Relaxed structures from a DFT study of interstitial Si near the interface of SiO2 on Si(001) (model 3)

They can include metastable forms and reference structures, such as a clean host or a free molecule. Learned potentials proposed many of the starting structures, and made any amorphous part.

A periodic cell (H12O138Si267, charge +1, net moment 1 μB), relaxed in HSE06:
417
Lattice="10.8886 10.8886 0 -10.8886 10.8886 0 0.5359 0.1607 30.0152" pbc="T T T"
O -8.064 8.184 0.173
O 2.821 8.183 0.172
O -2.564 2.702 0.271
O -2.56 13.588 0.266
Si 1.666 7.092 0.614
Si -6.946 9.306 0.639
Si 3.94 9.305 0.638
Si -6.479 14.997 0.631
Si 4.408 15 0.633
Si 1.67 17.981 0.616
Si -1.739 9.099 0.75
Si -9.595 12.158 0.719
Si 1.292 12.159 0.718
Si -1.449 3.77 0.847
Si -3.428 7.372 0.788
Si -3.629 12.441 0.775
Si 7.254 12.446 0.78
Si -1.446 14.655 0.844
Si -3.424 18.257 0.791
Si -1.735 19.986 0.755
Si 2.833 5.409 1.857
Si 2.837 16.302 1.863
Si -2.562 5.513 1.986
Si -5.301 8.205 1.957
Si 0.09 8.2 1.971
Si 5.585 8.2 1.953
Si -8.056 10.909 1.98
Si 2.829 10.909 1.979
Si -5.212 13.64 2.047
Si -2.559 16.395 1.985
Si 0.098 19.09 1.977
Si -2.575 10.84 2.105
Si 8.31 10.84 2.104
Si 5.676 13.651 2.057
Si 0.061 2.613 2.178
Si 0.063 13.502 2.18
Si 1.5 4.083 3.323
Si -6.657 6.762 3.272
Si 4.228 6.757 3.266
Si 1.448 9.561 3.343
Si -6.656 12.265 3.327
Si 4.227 12.269 3.325
Si 1.502 14.973 3.324
Si -3.911 4.16 3.4
Si -1.167 6.785 3.382
Si -9.427 9.559 3.352
Si -4.036 9.565 3.411
Si 6.848 9.562 3.408
Si -3.906 15.03 3.39
Si -1.162 17.668 3.378
Si -1.244 12.155 3.521
Si 9.642 12.155 3.518
Si 2.838 8.142 4.625
Si -8.027 8.152 4.642
Si 0.169 5.426 4.736
Si -5.324 5.47 4.729
Si -2.601 8.166 4.692
Si -8.027 13.618 4.692
Si 2.864 13.623 4.697
Si -5.331 16.329 4.708
Si 0.175 16.317 4.74
Si -2.603 19.047 4.681
Si -2.589 2.74 4.751
Si -10.734 10.846 4.814
Si 0.151 10.842 4.82
Si -5.346 10.929 4.763
Si 5.533 10.926 4.756
Si -2.59 13.623 4.76
Si 4.15 9.522 6.029
Si -3.943 17.671 6.045
Si -1.2 4.07 6.095
Si -3.952 6.824 6.08
Si 1.52 6.806 6.066
Si -6.701 9.517 6.057
Si -1.253 9.494 6.111
Si -9.38 12.262 6.089
Si -3.965 12.278 6.108
Si 1.511 12.262 6.091
Si 6.911 12.288 6.089
Si -6.677 14.972 6.075
Si -1.197 14.962 6.096
Si 4.214 14.985 6.074
Si 1.532 17.698 6.064
Si -1.247 20.372 6.093
Si 5.478 8.085 7.336
Si -2.578 5.445 7.42
Si 2.85 5.436 7.444
Si 0.135 8.142 7.433
Si -5.322 8.187 7.436
Si -8.033 10.888 7.43
Si 2.843 10.879 7.442
Si 8.278 10.889 7.409
Si 5.575 13.645 7.448
Si -2.583 16.325 7.429
Si 0.147 19.038 7.427
Si 0.137 2.704 7.462
Si -2.598 10.896 7.451
Si -5.317 13.634 7.452
Si 0.144 13.601 7.466
Si 2.869 16.345 7.452
Si 6.821 9.473 8.651
Si 1.497 4.07 8.801
Si -1.217 6.786 8.788
Si 4.197 6.791 8.822
Si -3.974 9.55 8.805
Si 1.472 9.523 8.794
Si -1.234 12.248 8.825
Si 9.63 12.226 8.847
Si -6.679 12.261 8.778
Si 4.201 12.281 8.767
Si -3.937 14.979 8.806
Si 1.509 14.97 8.801
Si 6.944 15.002 8.799
Si -1.198 17.675 8.778
Si 4.226 17.71 8.818
Si 1.499 20.408 8.781
Si 0.145 5.432 10.148
Si -2.597 8.153 10.114
Si -2.616 19.019 10.122
Si 2.835 8.183 10.167
Si -5.337 10.933 10.153
Si 0.128 10.874 10.172
Si 5.515 10.913 10.156
Si -8.003 13.624 10.156
Si -2.598 13.617 10.189
Si 2.869 13.617 10.171
Si 8.286 13.663 10.199
Si -5.286 16.34 10.165
Si 0.14 16.309 10.159
Si 5.601 16.352 10.173
Si 2.85 19.075 10.174
Si 0.184 21.765 10.174
Si 7.994 10.631 10.44
Si -1.205 4.114 11.545
Si -3.924 6.821 11.527
Si 1.502 6.774 11.517
Si 6.952 6.806 11.541
Si -1.264 9.496 11.485
Si -6.694 9.59 11.515
Si 4.175 9.575 11.531
Si 1.513 12.24 11.508
Si -9.343 12.255 11.512
Si -4.01 12.287 11.544
Si -6.638 14.98 11.529
Si -1.214 14.973 11.538
Si 4.234 14.993 11.521
Si 1.525 17.641 11.505
Si 6.812 12.423 11.62
Si -1.115 20.326 11.553
Si 0.179 2.717 12.836
Si 0.07 8.093 12.827
Si -5.311 8.224 12.811
Si 5.569 8.216 12.811
Si -2.672 10.841 12.803
Si 2.909 5.446 12.884
Si -2.571 5.465 12.919
Si 8.19 10.82 12.867
Si -8.028 10.925 12.942
Si 2.84 10.929 12.945
Si 0.168 13.594 12.852
Si -2.568 16.331 12.916
Si 2.911 16.333 12.902
Si 0.142 18.891 12.91
Si -5.329 13.663 12.983
Si 5.486 13.748 13.075
Si 9.61 12.224 14.049
Si 1.43 9.439 14.126
Si -1.288 12.201 14.058
Si 1.453 20.337 14.143
Si 1.561 4.052 14.217
Si 4.271 6.884 14.2
Si -4.004 9.527 14.245
Si 1.556 14.935 14.223
Si 4.281 17.784 14.202
Si -1.23 6.801 14.325
Si 6.848 9.498 14.278
Si -3.928 15.047 14.338
Si -6.689 12.299 14.377
Si 4.166 12.294 14.404
Si 6.971 15.086 14.368
Si -1.245 17.649 14.354
Si -0.005 10.759 15.385
Si 10.873 10.754 15.379
Si 2.813 8.174 15.516
Si -2.511 13.561 15.513
Si 8.375 13.567 15.515
Si 2.826 19.065 15.535
Si 0.213 5.391 15.569
Si 5.758 5.762 15.65
Si -2.64 8.196 15.64
Si 0.214 16.261 15.595
Si -5.131 5.785 15.674
Si 8.244 8.182 15.652
Si -5.306 10.902 15.668
Si 5.567 10.906 15.686
Si 3.034 2.969 15.753
Si 3.021 13.863 15.775
O 1.039 0.895 16.088
O 1.057 11.779 16.102
Si -0.783 3.655 16.76
Si -0.792 14.527 16.777
Si 4.207 4.629 16.86
Si 1.781 6.561 16.877
Si -6.875 9.64 16.894
Si 3.992 9.628 16.894
Si -1.495 9.761 16.894
Si 9.388 9.758 16.895
Si -3.626 12.045 16.909
Si 7.26 12.048 16.912
Si 4.208 15.523 16.871
Si 1.782 17.451 16.887
Si 0.809 2.016 17.237
O 2.325 2.603 17.239
Si 0.805 12.896 17.249
Si -3.979 7.147 17.272
Si 6.894 7.128 17.266
O 2.314 13.505 17.261
O 3.002 5.608 17.408
O -2.544 10.916 17.414
O 8.339 10.914 17.411
O 3.002 16.5 17.421
H -7.795 10.577 17.593
H 3.076 10.562 17.601
H -1.211 4.047 18.113
O -5.882 14.899 18.13
H -1.209 14.924 18.133
O 5.008 14.9 18.138
O 1.055 7.208 18.177
O -0.906 8.992 18.213
O -4.144 12.901 18.195
O 6.749 12.905 18.196
O 1.052 18.099 18.184
O -0.905 19.883 18.211
Si 5.365 8.541 18.395
Si -5.51 8.551 18.401
O 0.287 1.235 18.55
O 0.288 12.11 18.56
O -3.344 4.463 18.9
Si -0.279 7.681 18.942
Si -4.59 14.296 18.877
Si 6.304 14.3 18.881
O -3.348 15.347 18.901
O -1.346 17.337 18.944
Si -0.284 18.571 18.944
O -1.338 6.445 18.95
Si -2.908 6.022 19.14
Si -2.914 16.907 19.139
O 5.974 9.824 19.237
O -4.903 9.829 19.25
O -6.118 7.528 19.537
O 4.767 7.52 19.537
Si 0.023 1.241 20.142
Si 0.025 12.126 20.151
O 0.157 8.135 20.427
O -5.059 14.003 20.374
O 5.837 14.002 20.378
O 0.148 19.023 20.43
O -1.56 12.068 20.524
O 9.326 12.07 20.515
O 0.666 2.604 20.684
O -3.169 6.306 20.727
Si -5.236 10.402 20.736
Si 5.649 10.4 20.724
O -10.194 10.774 20.733
O 0.698 10.774 20.747
O 0.67 13.492 20.684
O -3.172 17.195 20.725
O -6.225 11.673 20.765
O 4.663 11.675 20.757
O -7.639 13.839 21.022
O 3.255 13.843 21.022
Si -6.321 7.668 21.145
Si 4.566 7.667 21.145
Si -6.176 13.222 21.233
Si 4.715 13.222 21.233
O 1.595 4.958 21.422
Si 0.045 9.434 21.385
O -3.849 10.886 21.376
O 7.04 10.882 21.358
O 1.595 15.847 21.421
Si 0.044 20.327 21.382
O 3.046 7.252 21.489
O -5.968 9.201 21.547
O 4.918 9.203 21.54
O 3.047 18.142 21.485
Si 1.781 3.34 21.581
O -1.535 9.701 21.63
O 9.354 9.707 21.631
Si -2.291 11.129 21.637
Si 8.594 11.133 21.628
Si 1.784 14.229 21.58
O -5.357 6.691 21.982
O 5.533 6.696 21.986
Si -3.871 6.103 22.18
Si -3.87 16.993 22.181
Si 2.337 6.07 22.332
Si 2.335 16.961 22.329
O -3.918 4.548 22.643
O -3.918 15.438 22.643
O 0.784 9.158 22.782
O -5.673 13.398 22.761
O 5.218 13.393 22.761
O 0.786 20.055 22.777
O 1.52 2.813 23.079
O 3.48 5.249 23.126
O -2.135 11.818 23.077
O 8.74 11.827 23.068
O 1.525 13.701 23.078
O 3.477 16.141 23.126
O 1.354 6.7 23.438
O -3.151 6.943 23.362
O 1.351 17.594 23.432
O -3.145 17.832 23.361
Si -4.689 14.373 23.6
Si 6.199 14.372 23.601
H 1.956 3.23 23.826
H 1.959 14.119 23.826
Si 0.671 8.065 23.96
Si 0.674 18.961 23.956
O -0.858 7.739 24.272
O -0.856 18.64 24.272
O -3.678 13.438 24.437
O 7.209 13.44 24.443
Si -2.799 12.084 24.515
Si 8.089 12.086 24.512
Si 3.919 5.105 24.662
Si -2.295 7.209 24.707
O -5.563 15.214 24.67
O 5.323 15.214 24.669
Si 3.917 15.994 24.661
Si -2.291 18.103 24.707
O -3.708 10.798 24.942
O 7.182 10.799 24.941
O 2.734 4.208 25.318
O 4.063 6.553 25.343
O 1.365 8.631 25.284
O 2.733 15.095 25.317
O 4.06 17.44 25.345
O 1.373 19.525 25.277
O -2.152 5.812 25.529
O -1.577 12.323 25.543
O 9.317 12.322 25.534
O -2.143 16.707 25.529
O -2.935 8.359 25.66
O 7.954 8.361 25.662
O -5.448 8.811 25.739
O 5.442 8.813 25.742
Si -4.006 9.543 25.93
Si 6.883 9.546 25.932
H -8.042 10.6 25.885
H 2.843 10.596 25.876
O 0.763 2.674 26.173
O 0.761 13.566 26.173
Si -6.343 7.643 26.436
Si 4.545 7.644 26.436
Si -8.735 9.434 26.443
Si 2.151 9.433 26.442
Si 2.038 3.556 26.62
Si 2.036 14.447 26.62
Si -0.73 2.225 26.651
Si -0.731 13.117 26.655
O -1.522 3.603 26.994
Si -1.908 5.182 26.998
O -1.521 14.497 26.997
Si -1.906 16.076 27
O -7.642 8.383 27.059
O 3.245 8.384 27.058
O -7.753 13.502 27.331
O 3.132 13.505 27.335
O -3.965 10.164 27.433
O 6.925 10.17 27.434
O -5.57 15.023 27.432
O 5.317 15.023 27.433
O -5.491 6.816 27.548
O 5.395 6.816 27.55
O 1.632 4.757 27.609
O 1.103 9.954 27.564
O 1.631 15.652 27.604
O 1.101 20.837 27.564
O -0.693 6.016 27.703
O -0.694 16.909 27.71
O -3.274 5.362 27.835
O -5.51 12.323 27.767
O 5.373 12.323 27.769
O -3.274 16.257 27.832
O -0.533 12.068 27.881
O 10.353 12.062 27.877
Si -6.31 13.701 28.02
Si 4.576 13.702 28.023
Si -4.855 16.323 28.107
Si 6.034 16.322 28.108
Si -4.729 11.104 28.504
Si 6.157 11.107 28.506
Si 0.584 5.514 28.569
Si 0.138 10.759 28.578
Si 11.027 10.757 28.577
Si 0.586 16.405 28.57
O -0.964 9.733 29.191
O 9.926 9.731 29.196
O 1.392 6.704 29.305
O -5.778 10.182 29.325
O 5.11 10.18 29.324
O 1.394 17.593 29.309
H -3.18 7.282 29.375
H -3.174 18.171 29.376
O -3.662 11.796 29.492
O 7.217 11.803 29.499
O 0.018 4.452 29.635
O -6.487 14.01 29.602
O 4.401 14.012 29.605
O 0.024 15.337 29.634
H 2.378 2.36 29.747
H 2.375 13.248 29.744
O -5.108 16.232 29.713
O 5.779 16.233 29.714
O -9.937 11.223 29.891
O 0.95 11.223 29.894

A periodic cell (H12O138Si267), relaxed in HSE06:
417
Lattice="10.8886 10.8886 0 -10.8886 10.8886 0 0.5359 0.1607 30.0152" pbc="T T T"
O -8.066 8.196 0.173
O 2.825 8.196 0.167
O -2.562 2.712 0.269
O -2.561 13.602 0.266
Si 1.669 7.106 0.612
Si -6.946 9.316 0.643
Si 3.942 9.317 0.641
Si -6.475 15.011 0.636
Si 4.404 15.007 0.635
Si 1.668 17.993 0.619
Si -1.737 9.115 0.745
Si -9.591 12.171 0.72
Si 1.292 12.173 0.72
Si -1.448 3.782 0.848
Si -3.425 7.387 0.785
Si -3.631 12.458 0.78
Si 7.256 12.456 0.782
Si -3.423 18.27 0.797
Si -1.734 19.998 0.761
Si -1.449 14.67 0.851
Si 2.839 5.427 1.858
Si 2.833 16.31 1.863
Si -2.56 5.528 1.984
Si -5.3 8.214 1.958
Si 0.095 8.225 1.961
Si 5.587 8.215 1.96
Si -8.053 10.922 1.983
Si 2.832 10.923 1.979
Si -2.559 16.41 1.995
Si 0.099 19.101 1.983
Si -2.577 10.853 2.103
Si 8.31 10.853 2.108
Si -5.206 13.664 2.058
Si 5.675 13.662 2.056
Si 0.064 2.626 2.178
Si 0.06 13.511 2.182
Si 1.504 4.099 3.319
Si -6.656 6.769 3.271
Si 4.231 6.773 3.275
Si 1.453 9.575 3.346
Si -6.651 12.283 3.327
Si 4.229 12.281 3.329
Si 1.499 14.982 3.326
Si -3.911 4.174 3.396
Si -1.164 6.815 3.367
Si -9.426 9.573 3.355
Si -4.036 9.578 3.41
Si 6.849 9.577 3.416
Si -3.908 15.058 3.409
Si -1.164 17.685 3.389
Si -1.249 12.166 3.523
Si 9.643 12.169 3.52
Si -8.024 8.161 4.639
Si 2.851 8.166 4.634
Si -2.591 2.757 4.748
Si -5.327 5.475 4.731
Si 0.18 5.468 4.715
Si -2.602 8.178 4.691
Si -8.015 13.641 4.691
Si 2.861 13.632 4.699
Si 0.173 16.326 4.742
Si -5.321 16.37 4.736
Si -2.602 19.066 4.696
Si -10.734 10.86 4.818
Si -5.342 10.943 4.762
Si 0.147 10.852 4.819
Si 5.536 10.943 4.765
Si -2.593 13.636 4.764
Si 4.167 9.533 6.047
Si -1.204 4.128 6.053
Si -3.957 6.835 6.08
Si 1.532 6.826 6.069
Si -6.698 9.531 6.051
Si -1.255 9.503 6.112
Si -9.371 12.284 6.077
Si -3.967 12.29 6.114
Si 1.503 12.269 6.09
Si 6.923 12.299 6.097
Si -6.67 14.996 6.083
Si -1.204 14.975 6.101
Si 4.214 14.987 6.08
Si -3.956 17.73 6.09
Si 1.536 17.704 6.06
Si -1.255 20.402 6.106
Si 0.163 2.797 7.393
Si -2.589 5.453 7.421
Si 0.133 8.15 7.435
Si -5.33 8.194 7.434
Si 5.552 8.215 7.423
Si -8.03 10.9 7.423
Si 2.837 10.888 7.439
Si 8.308 10.938 7.441
Si -2.587 16.343 7.434
Si 0.148 19.046 7.414
Si 2.884 5.481 7.458
Si -2.602 10.902 7.455
Si -5.315 13.649 7.46
Si 0.135 13.604 7.464
Si 5.568 13.64 7.456
Si 2.864 16.346 7.452
Si -1.183 1.447 8.746
Si 1.519 4.104 8.793
Si -1.222 6.79 8.787
Si 4.246 6.837 8.828
Si 1.473 9.526 8.796
Si -3.98 9.552 8.806
Si 6.902 9.611 8.789
Si -1.238 12.25 8.83
Si -6.68 12.27 8.78
Si 4.197 12.264 8.778
Si -3.938 14.995 8.818
Si 1.505 14.962 8.8
Si 6.949 14.988 8.804
Si -1.167 17.665 8.775
Si 4.224 17.709 8.818
Si 1.51 20.403 8.761
Si -2.669 18.976 10.003
Si 0.137 5.429 10.147
Si -2.607 8.15 10.115
Si -10.662 10.97 10.053
Si 2.839 8.185 10.171
Si -5.345 10.932 10.156
Si 0.124 10.872 10.175
Si 5.528 10.945 10.171
Si -8.007 13.631 10.16
Si -2.605 13.618 10.194
Si 2.864 13.609 10.167
Si 8.298 13.616 10.171
Si 0.14 16.29 10.165
Si 5.59 16.339 10.172
Si -5.268 16.36 10.193
Si 2.841 19.069 10.172
Si 8.989 10.299 10.68
Si -1.225 4.095 11.523
Si -3.936 6.811 11.524
Si 1.498 6.771 11.509
Si -1.271 9.491 11.486
Si -6.705 9.583 11.514
Si 4.168 9.592 11.524
Si 1.51 12.235 11.514
Si -9.354 12.259 11.507
Si -4.016 12.284 11.549
Si 6.823 12.349 11.54
Si -6.634 14.983 11.528
Si 4.217 14.984 11.529
Si 1.522 17.625 11.5
Si -1.222 14.963 11.554
Si -3.896 17.72 11.616
Si -2.005 19.477 12.335
Si 0.156 2.707 12.829
Si 0.062 8.08 12.822
Si -5.324 8.211 12.81
Si 5.544 8.231 12.833
Si -2.679 10.834 12.809
Si -2.582 5.445 12.907
Si 2.9 5.441 12.881
Si -8.055 10.907 12.935
Si 8.074 10.905 12.858
Si 0.164 13.583 12.86
Si 2.894 16.322 12.903
Si 0.13 18.804 12.932
Si 2.834 10.92 12.953
Si -5.339 13.653 12.989
Si 5.507 13.692 12.996
Si -2.551 16.305 12.97
Si 9.606 12.176 14.027
Si 1.421 9.421 14.123
Si -1.291 12.188 14.069
Si 1.412 20.309 14.12
Si 1.547 4.041 14.204
Si 4.256 6.879 14.208
Si -4.015 9.514 14.245
Si 1.545 14.919 14.239
Si 4.267 17.767 14.201
Si -1.242 6.782 14.313
Si 6.831 9.51 14.308
Si 6.948 15.043 14.326
Si -6.708 12.28 14.37
Si 4.179 12.291 14.387
Si -3.933 15.02 14.362
Si -1.188 17.56 14.446
Si -0.014 10.732 15.387
Si 10.855 10.725 15.373
Si 2.792 8.159 15.528
Si -2.517 13.528 15.539
Si 8.35 13.521 15.482
Si 2.788 19.035 15.52
Si 0.195 5.371 15.563
Si 8.243 8.149 15.639
Si -2.648 8.177 15.634
Si 3.016 2.956 15.74
Si 5.745 5.75 15.654
Si -5.131 5.752 15.65
Si -5.328 10.881 15.668
Si 5.517 10.893 15.725
Si 0.214 16.168 15.693
Si 3.028 13.845 15.763
O 1.025 0.86 16.09
O 1.074 11.723 16.109
Si -0.813 3.623 16.728
Si -0.796 14.434 16.848
Si 4.191 4.611 16.854
Si 1.763 6.537 16.877
Si -6.903 9.607 16.879
Si 3.944 9.616 16.927
Si -1.507 9.738 16.897
Si 9.37 9.728 16.887
Si -3.644 12.013 16.918
Si 7.241 12.021 16.913
Si 4.214 15.504 16.865
Si 1.785 17.414 16.911
Si 0.788 1.998 17.218
O 2.302 2.591 17.224
Si -3.989 7.121 17.259
Si 6.881 7.125 17.263
Si 0.832 12.831 17.263
O 2.328 13.469 17.252
O 2.984 5.584 17.409
O -2.565 10.883 17.427
O 8.323 10.885 17.408
O 3.033 16.496 17.442
H -7.81 10.544 17.596
H 3.011 10.5 17.677
H -1.249 4.015 18.08
O -5.902 14.869 18.124
O 5.021 14.872 18.127
O 1.046 7.183 18.186
O -0.913 8.973 18.218
O -4.156 12.876 18.205
O 6.78 12.892 18.213
H -1.207 14.803 18.215
O 1.062 18.081 18.207
O -0.904 19.864 18.206
Si -5.527 8.526 18.382
Si 5.347 8.527 18.398
O 0.274 1.236 18.547
O 0.362 12.035 18.588
O -3.345 4.454 18.923
Si -0.284 7.665 18.948
Si -4.603 14.281 18.868
Si 6.311 14.283 18.883
O -3.365 15.337 18.885
O -1.352 17.314 18.932
Si -0.291 18.55 18.94
O -1.344 6.43 18.962
Si -2.917 6.016 19.141
Si -2.926 16.896 19.123
O -4.922 9.809 19.231
O 5.96 9.808 19.246
O -6.127 7.508 19.53
O 4.76 7.505 19.549
Si 0.013 1.229 20.136
Si 0.051 12.09 20.166
O 0.158 8.12 20.434
O -5.064 14.002 20.374
O 5.83 13.988 20.379
O 0.122 19.002 20.435
O -1.542 12.026 20.51
O 9.318 12.061 20.514
O 0.663 2.582 20.697
O -3.18 6.315 20.729
Si -5.234 10.381 20.718
Si 5.638 10.389 20.728
O -10.208 10.756 20.719
O 0.666 13.471 20.698
O -3.178 17.181 20.715
O 0.719 10.753 20.799
O -6.211 11.662 20.766
O 4.652 11.663 20.767
O -7.639 13.814 21.034
O 3.25 13.836 21.03
Si -6.331 7.656 21.135
Si 4.562 7.657 21.154
Si -6.17 13.21 21.235
Si 4.71 13.212 21.235
O 1.599 4.937 21.429
Si 0.056 9.407 21.407
O -3.836 10.847 21.351
O 7.029 10.875 21.363
O 1.584 15.836 21.425
Si 0.029 20.313 21.375
O 3.043 7.239 21.505
O -5.972 9.187 21.536
O 3.035 18.134 21.479
Si 1.78 3.317 21.588
O 4.909 9.193 21.551
O 9.342 9.701 21.638
Si -2.285 11.104 21.628
Si 8.583 11.127 21.628
Si 1.779 14.219 21.587
O -1.523 9.679 21.66
O -5.374 6.677 21.981
O 5.535 6.691 21.996
Si -3.884 6.1 22.178
Si -3.866 16.988 22.174
Si 2.339 6.048 22.339
Si 2.326 16.955 22.326
O -3.921 4.543 22.638
O -3.913 15.435 22.644
O 0.797 9.118 22.801
O -5.661 13.388 22.762
O 5.215 13.388 22.764
O 0.779 20.05 22.77
O 1.521 2.798 23.091
O 3.49 5.231 23.127
O -2.148 11.821 23.058
O 8.734 11.828 23.065
O 1.524 13.699 23.09
O 3.468 16.138 23.126
O -3.133 17.83 23.349
O -3.178 6.94 23.37
O 1.343 17.591 23.43
O 1.356 6.661 23.456
Si -4.682 14.369 23.6
Si 6.196 14.371 23.598
H 1.961 3.22 23.833
H 1.958 14.125 23.833
Si 0.667 8.024 23.974
Si 0.673 18.962 23.953
O -0.868 7.704 24.259
O -0.853 18.645 24.284
O -3.669 13.439 24.44
O 7.207 13.442 24.444
Si -2.79 12.085 24.506
Si 8.088 12.089 24.511
Si 3.928 5.099 24.664
Si -2.309 7.201 24.709
O -5.555 15.207 24.674
O 5.321 15.217 24.664
Si 3.919 16.001 24.658
Si -2.291 18.104 24.703
O -3.696 10.8 24.942
O 7.183 10.803 24.944
O 2.741 4.208 25.324
O 4.073 6.552 25.338
O 1.338 8.584 25.312
O 2.735 15.11 25.325
O 4.069 17.451 25.334
O 1.383 19.531 25.267
O -2.172 5.807 25.535
O -1.557 12.326 25.52
O 9.32 12.329 25.528
O -2.147 16.707 25.524
O -2.928 8.362 25.663
O 7.947 8.36 25.655
O -5.441 8.82 25.741
O 5.439 8.82 25.742
H 2.824 10.565 25.836
Si -3.998 9.55 25.935
Si 6.882 9.549 25.933
H -8.038 10.605 25.886
O 0.764 2.682 26.176
O 0.767 13.578 26.171
Si -6.338 7.649 26.431
Si 4.549 7.645 26.433
Si -8.732 9.438 26.439
Si 2.142 9.415 26.439
Si 2.039 3.562 26.626
Si -0.725 13.122 26.643
Si 2.042 14.455 26.626
Si -0.729 2.228 26.651
O -1.524 3.605 26.996
Si -1.911 5.183 27.004
O -1.524 14.497 26.984
Si -1.902 16.077 26.994
O -7.639 8.386 27.054
O 3.247 8.378 27.056
O -7.753 13.51 27.341
O 3.139 13.506 27.33
O -3.959 10.176 27.436
O 6.928 10.172 27.435
O -5.566 15.028 27.433
O 5.321 15.028 27.431
O -5.485 6.819 27.541
O 5.403 6.819 27.544
O 1.633 4.768 27.608
O 1.11 9.96 27.562
O 1.64 15.652 27.62
O 1.1 20.838 27.557
O -0.692 6.021 27.696
O -0.684 16.909 27.695
O -3.272 5.363 27.849
O -5.512 12.328 27.766
O 5.38 12.329 27.765
O -3.268 16.259 27.831
O -0.53 12.072 27.867
O 10.354 12.062 27.872
Si -6.307 13.708 28.027
Si 4.581 13.706 28.022
Si -4.849 16.327 28.108
Si 6.034 16.327 28.111
Si -4.728 11.113 28.508
Si 6.162 11.113 28.507
Si 0.585 5.525 28.569
Si 0.142 10.769 28.573
Si 11.032 10.76 28.577
Si 0.588 16.413 28.574
O -0.964 9.747 29.184
O 9.934 9.738 29.2
O 1.392 6.715 29.302
O -5.775 10.187 29.325
O 5.113 10.189 29.325
O 1.391 17.607 29.307
H -3.183 7.301 29.372
H -3.17 18.181 29.382
O -3.667 11.815 29.496
O 7.224 11.812 29.496
O 0.016 4.461 29.631
O -6.477 14.019 29.607
O 4.403 14.017 29.602
O 0.015 15.354 29.637
H 2.372 13.268 29.749
O -5.102 16.241 29.712
O 5.77 16.243 29.713
H 2.383 2.376 29.751
O -9.922 11.235 29.88
O 0.955 11.239 29.884
